DFT results

At the PBEsol on rescaled r2SCAN geometries level, brittle cleavage parallel to the (210) crystallographic plane of MgO (Fm-3m) (cut between atomic planes 0.94 Å apart, with Mg and O outermost on both sides) (remark: not checked against measurements) shows a relaxed cleavage energy (sum over both faces, 1×1 cell) of 3.49 J/m², an unrelaxed work of separation (both surfaces combined) of 4.01 J/m² and a σ$_{max}$ of the rigid traction–separation curve (estimated at the r²SCAN peak position) of 27.5 GPa.

At the r2SCAN+rVV10 on r2SCAN geometries level, cleavage through a sheet of Se on Al sites in the (111) plane of Al (Fm-3m) (3.63 Se per nm² or 1 per 4 primitive cells of the plane, neutral cell, cut between atomic planes 2.30 Å apart) (remark: not checked against measurements) shows a Griffith work of fracture after relaxation (both fracture surfaces together) of 1.028 J/m².

At the DFT-PBEsol level, decohesion at a (0001) layer of beryllium atoms substituting for cobalt in Co (P6$_3$/mmc) (4.78 Be per nm² or 1 per 4 primitive cells of the plane, neutral cell, cut between atomic planes 1.98 Å apart) (remark: not checked against measurements) shows a Griffith work of fracture after relaxation (both fracture surfaces together) of 4.95 J/m².

According to PBEsol on rescaled r2SCAN geometries, decohesion at a (0001) layer of beryllium atoms substituting for ruthenium in Ru (P6$_3$/mmc) (3.95 Be per nm² or 1 per 4 primitive cells of the plane, neutral cell, cut between atomic planes 2.13 Å apart) (remark: not checked against measurements) has a Griffith work of fracture after relaxation (both fracture surfaces together) of 5.59 J/m².

According to RPBE on rescaled r2SCAN geometries, cleavage through a sheet of Re on Cu sites in the (111) plane of Cu (Fm-3m) (4.52 Re per nm² or 1 per 4 primitive cells of the plane, neutral cell, cut between atomic planes 2.06 Å apart) (remark: not checked against measurements; may be of another magnetic state) has a Griffith work of fracture after relaxation (both fracture surfaces together) of 2.62 J/m².

According to r2SCAN+rVV10 on r2SCAN geometries, cleavage on the (100) plane of RhAl (Pm-3m) (cut between atomic planes 1.49 Å apart, with Al outermost on one side and Rh on the other) (remark: not checked against measurements; r2SCAN probably overstates the clean faces' magnetism) has a relaxed cleavage energy (sum over both faces, 1×1 cell) of 6.54 J/m², an unrelaxed work of separation (both surfaces combined) of 6.91 J/m² and a σ$_{max}$ of the rigid traction–separation curve (estimated at the r²SCAN peak position) of 35.5 GPa.

At the RPBE on rescaled r2SCAN geometries level, cleavage on the (211) plane of NbC (Fm-3m) (a cut that shares one atomic plane's atoms between the two sides, with C outermost on one side and Nb on the other) (remark: not checked against measurements; may be of another magnetic state; may depend on the slab's thickness) shows a relaxed cleavage energy (sum over both faces, 1×1 cell) of 4.87 J/m².

At the HSE06 on r2SCAN geometries level, brittle cleavage parallel to the (110) crystallographic plane of InSb (F-43m) (cut between atomic planes 2.32 Å apart, with In and Sb outermost on both sides) (remark: not checked against measurements) shows a relaxed cleavage energy (sum over both faces, 1×1 cell) of 0.848 J/m².

At the r2SCAN+rVV10 on r2SCAN geometries level, brittle cleavage parallel to the (110) crystallographic plane of CaF$_2$ (Fm-3m) (fluorite-type structure, cut between atomic planes 1.92 Å apart, with Ca and F outermost on both sides) (remark: not checked against measurements) shows a relaxed cleavage energy (sum over both faces, 1×1 cell) of 1.713 J/m², an unrelaxed work of separation (both surfaces combined) of 1.97 J/m² and a σ$_{max}$ of the rigid traction–separation curve (estimated at the r²SCAN peak position) of 13.2 GPa.

According to PBEsol on rescaled r2SCAN geometries, brittle cleavage parallel to the (111) crystallographic plane of Ir (Fm-3m) (cut between atomic planes 2.22 Å apart) (remark: not checked against measurements) has a relaxed cleavage energy (sum over both faces, 1×1 cell) of 5.34 J/m², an unrelaxed work of separation (both surfaces combined) of 5.42 J/m² and a σ$_{max}$ of the rigid traction–separation curve (estimated at the r²SCAN peak position) of 45.1 GPa.

According to PBEsol on rescaled r2SCAN geometries, brittle cleavage parallel to the (211) crystallographic plane of Si (Fd-3m) (a cut that shares one atomic plane's atoms between the two sides, reconstructed in a cell of 3.85 × 18.84 Å) (remark: not checked against measurements; may depend on the slab's thickness; the slab may have begun to change phase, so it may depend on the thickness; may be of another magnetic state) has a relaxed cleavage energy (sum over both faces, most stable structure found in r2SCAN) of 2.84 J/m².